Simulation summary

Formula; Space group; Case; Theory; Remark; Result
interstitially incorporated Pt in amorphous Pd80Si20; -; initially placed in the largest voids and relaxed, averaged over sites; PBEsol on r2SCAN geometries; "the same calculation in r2SCAN missed its lab check; a learned potential made the glass; some hops end in hardly any well; single hops understate the barrier to diffusion"; lowest barrier for a single hop 0.90 eV
amorphous gallium zinc oxide with an atomic Ga:Zn ratio of 1:2; -; "Zn atom (bonded to 5 O; 3.88 Å from the defect) at an O vacancy holding two H (charge 0; as two H on metals; the missing O was bonded to 2 Ga and 1 Zn; nearest metals Zn at 1.7 Å, Ga at 2.3 Å, Ga at 2.3 Å, Zn at 3.4 Å and Ga at 3.4 Å)"; r2SCAN meta-GGA; "not checked against measurements; a learned potential made the glass; with the core hole its sign may differ"; "initial-state chemical shift of the Zn 1s binding energy from its mean in the defect-free film -0.29 eV; initial-state contribution to the Zn 1s binding energy shift, referenced to the same atom with no defect present -0.18 eV"
vapor-phase oxidative addition (OA) step RhCl(CO)2 + HBr → RhHBrCl(CO)2; -; -; ωB97M-V//ωB97X-D3(BJ); this method missed its lab check on activation energies; enthalpy barrier at 298 K with respect to the free reactants on the singlet potential energy surface -31.4 kJ/mol
amorphous In2O3; -; H on metal at an O vacancy holding two H (charge +2); HSE06 on r2SCAN geometries; "such values missed their lab check, which had only other elements; a learned potential made the glass"; "²H nuclear quadrupole coupling constant C_Q (mean absolute value, 7 sites) 0.044 MHz; smallest ²H NMR quadrupolar coupling magnitude C_Q in a set of 7 sites 0.031 MHz; highest absolute value of C_Q(²H) across 7 sites 0.054 MHz; site-to-site variation in the absolute ²H quadrupole coupling constant C_Q (1σ, 7 sites) 0.009 MHz"
(2×1)-reconstructed Ge(100) surface with each dimer atom capped by a single H; -; "etch step (*Ge)2GeF2 + HF(g) + NH3(g) → (*Ge)GeF3 + *GeH + NH3(g) (HF breaking the Ge-Ge back bond, with NH3 as the proton's relay; once the site has reacted with 1 HF), periodic slab with a lateral area of 1.28 nm²"; RPBE//r2SCAN+rVV10; r2SCAN+rVV10 missed its lab check on barriers; "activation barrier relative to the adsorbed reactants 1.39 eV; E_TS (relative to separated reactants) 1.07 eV; reverse activation barrier with respect to the adsorbed final state 0.74 eV"
interstitial O in amorphous In-Ga-Zn oxide (In:Ga:Zn = 4:1:1); -; at a site where it rests at charge 0 as a peroxide ion, with O bonded to Ga at 1.94 Å, Zn at 2.11 Å, In at 2.47 Å, and O bonded to In at 2.25 Å, In at 2.29 Å; HISS; "a learned potential made the glass; not checked against measurements, and a related check on crystals missed; a single hole may be bound too weakly; one site in one model"; (0/−) thermodynamic transition level below the conduction band edge 1.34 eV
amorphous indium gallium zinc oxide with an atomic ratio of In:Ga:Zn = 3:1:1; -; "In atom (bonded to 6 O; 3.74 Å from the defect) at an O vacancy (charge +2; the missing O was bonded to 2 In and 2 Zn; nearest metals Zn at 2.2 Å, In at 2.5 Å, Zn at 2.6 Å, In at 2.7 Å and Zn at 3.6 Å)"; r2SCAN meta-GGA; "not checked against measurements; a learned potential made the glass; without the cell's charged background, about 0.2 eV higher per unit of positive charge; with the core hole its sign may differ"; "initial-state chemical shift of the In 1s binding energy from its mean in the defect-free film -0.34 eV; initial-state contribution to the In 1s binding energy shift, referenced to the same atom with no defect present 0.12 eV"
zinc-blende GaP; F-43m; N on P's site next to S on P's site, charge +1, Cs symmetry, local vibrational mode: the highest of 3; r2SCAN meta-GGA; -; "harmonic wavenumber 508 cm⁻¹; harmonic vibrational frequency (64-site supercell, single k-point) 510 cm⁻¹; harmonic LVM frequency (defect nitrogen as ¹⁵N instead of ¹⁴N) 493 cm⁻¹"
silicon (Si); Fd-3m; interstitial Zr at the Frank partial of vacancy type, Burgers vector 1/3⟨111⟩, line along ⟨110⟩, fault plane (111), core structure: 5/7 ring, with every atom fourfold, one defect per 15.4 Å of line; r2SCAN meta-GGA; this method missed its lab check; "binding energy to the dislocation (positive = attractive) at a Fermi level 0.15 eV above the VBM 1.59 eV; binding energy to the dislocation (positive = attractive) at a Fermi level 0.54 eV above the VBM 1.96 eV"
adsorbed SiIN(C(CH3)(NCH3))(CH3) on Ni/Si-terminated (010) NiSi (b < a < c); -; -; RPBE//rev-vdW-DF2; the same calculation in rev-vdW-DF2 missed its lab check; formation energy relative to CH4(g), NH3(g), SiH4(g), HI(g) and H2(g) 3.70 eV
1 ML H on diamond(111), i.e. one H atom per top-layer C atom; -; etch step (*C)3CH + H2O(g) → (*C)2CH(OH) + *CH (H2O breaking the C-C back bond), periodic slab with a lateral area of 0.88 nm²; transition-state theory on HSE06-D3(BJ)//r2SCAN+rVV10; r2SCAN+rVV10 missed its lab check on barriers; "decadic logarithm of the barrier-crossing frequency per vacant site in s⁻¹ from the gas at 1 Torr and 25 °C -108.0; decadic logarithm of the barrier-crossing frequency per vacant site in s⁻¹ from the gas at 1 Torr and 250 °C -60.3; decadic logarithm of the barrier-crossing frequency per vacant site in s⁻¹ from the gas at 1 Torr and 600 °C -34.9; log₁₀ of the surface reaction rate constant k (s⁻¹) from the adsorbed state at 25 °C -102.4"
clean MgO(100) surface; -; ordered monolayer of the alcohol C4H10O (R-OH → RO* + H*, R = butyl, H* on a surface anion), coverage 3.79 molecules nm⁻², 1 per surface cell; optB88-vdW on rev-vdW-DF2 geometries; "not checked against measurements; protons moved, so the layer isn't quite the equation's product"; reaction energy per molecule relative to the uncoated surface and gas-phase molecules (negative = favorable) -1.17 eV
monoclinic hafnium oxide; -; yttrium–copper complex (Y_Hf–Cu_i), charge -1, spin 1/2, about C1 symmetry, nucleus: Hf with 7 O at 2.08 to 2.27 Å and 1 Cu at 2.70 Å, 2.7 Å from the atom with the most spin; DD-PBE0 on HSE06 geometries; this charge is never the stable one; Voronoi spin population of the atom 0.115 electrons
gas-phase dissociative ionization e⁻ + InCl2(hfac) → InCl(hfac) + Cl⁺ + 2 e⁻; -; hfac: hexafluoroacetylacetonato; r2SCAN-D4//ωB97X-D3(BJ); not checked against measurements; 0 K thermochemical limit for the reaction 16.81 eV
the aqueous equilibrium [Cu(C3H4N2)2(H2O)4]²⁺ ⇌ [Cu(C3H4N2)2(OH)(H2O)2]⁺ + H2O + H⁺; -; ligand, in any protonation state: pyrazole; r2SCAN-D4/SMD//B3LYP-D4 with 12 explicit outer waters; "the same calculation in ωB97M-V/SMD missed its lab check; the method's mean absolute error on like measurements is 2.6 log units"; acidity constant pK_a at 25 °C 3.2
rutile SnO2, clean (110) surface; -; ordered monolayer of the thiol C11H24S (R-SH → RS* + H*, R = undecyl, H* on a surface anion); r2SCAN+rVV10 on rev-vdW-DF2 geometries; "not checked against measurements; sensitive to the slab's thickness; a small difference, which magnifies errors"; "differential reaction energy per molecule from 2.33 to 3.11 molecules/nm² (negative = favorable) -2.4 eV; differential reaction energy per molecule from 3.11 to 4.66 molecules/nm² (negative = favorable) -0.9 eV"
aqueous cleavage of the Al-O bond of [AlF2(H2O)3-OH2]⁺ by water; -; solvent exchange reaction in pure water, 3 more waters included explicitly; ωB97M-V/SMD//B3LYP-D4; this method missed its lab check; ΔG of the reactant complex vs. separated reactants (25 °C) -10.2 kJ/mol
silicon carbide (SiC); P63mc; As on Si's site at the Si core of the basal 90° Shockley partial, 4H polytype, Burgers vector 1/3⟨1-100⟩, line along ⟨11-20⟩, glide plane (0001), core structure: glide set, with the double-period reconstruction, one defect per 12.3 Å of line; HSE06 on r2SCAN geometries; the same calculation in r2SCAN missed its lab check in Si; "binding energy to the dislocation (positive = attractive) at a Fermi level 0.6 eV above the VBM 0.89 eV; binding energy to the dislocation (positive = attractive) at a Fermi level 2.91 eV above the VBM 1.10 eV"
bare Mo(110); -; one impact of a neutral 25 eV Xe atom, incident along the normal, aimed at a point 0.1 Å from the highest Mo atom, on a line that passes 0.10 Å from Mo at the top and 1.47 Å from Mo 2.1 Å below the top, slab at 0 K, at the moment of the greatest force on the projectile; RPBE on r2SCAN geometries; "not checked against measurements; one trajectory, not a mean"; potential energy relative to the slab at rest and the projectile at infinity 12.59 eV
a-ZrF4; -; reaction ZrBr3* + F* + HBr(g) → ZrBr4* + HF(g) at a top Zr atom (originally bonded to 6 F), lateral cell area of 1.39 nm²; RPBE//r2SCAN+rVV10; "not checked against measurements; a state may be metastable; one site of one small amorphous model"; reaction energy of the ligand uptake step 1.72 eV
the aqueous cleavage of the Si-O bond of Si(CH3)2(OH)-OSiH3 (a cluster model of a low-k organosilicate) by HF with H3PO4; -; 3 further explicit waters, etchant at 1 mol/L, its parts already together, an alternative to the lowest path found, associative path; r2SCAN-D4/SMD//B3LYP-D4; this method missed its lab check; free energy of activation ΔG_act (25 °C, max. rise from reactants or any prior minimum) 70.7 kJ/mol
GaAs; F-43m; Cu on Ga's site at the As core of the perfect 60° dislocation, Burgers vector 1/2⟨110⟩, line along ⟨110⟩, glide plane (111), core structure: glide set, with a 5/7 ring and a single period, one defect per 16.0 Å of line; dielectric-dependent r2SCAN hybrid on r2SCAN geometries; the same calculation in r2SCAN missed its lab check in Si; E_b to the dislocation (E_b > 0 attractive), E_F at midgap, q_core = 0, q_bulk = -2 0.74 eV
gas-phase dissociative ionization e⁻ + SeMe(OSiMe3) → SeMe + OSiMe3⁺ (rearranged) + 2 e⁻; -; -; PBE0-D3(BJ)//ωB97X-D3(BJ); not checked against measurements; 0 K thermochemical limit for the reaction 8.73 eV
HfO2:(Gd,F) in the polar Pca2₁ phase, 12.5% cation-site Gd and 6.25% anion-site F; -; cell relaxed to zero stress, single Hf28Gd4O60F4 SQS, all units switched together through Pbcm, oxygen penetrating the cation planes; r2SCAN+rVV10; "this method missed its lab check; real films switch at far lower fields"; "theoretical intrinsic coercivity from the steepest slope of the polarization-reversal path, forward 16.6 MV/cm; intrinsic switching field from the maximum slope of the energy path, backward 16.0 MV/cm"